DFT results

- CSi7 (Pm), at a pressure of 2.5 GPa: r2SCAN lattice constant a 5.995 Å, lattice constant b 3.592 Å, lattice constant c 6.288 Å, density 2.558 g/cm³, mean distance to the nearest neighbour 2.122 Å, shortest distance from C to its first shell of neighbours 1.931 Å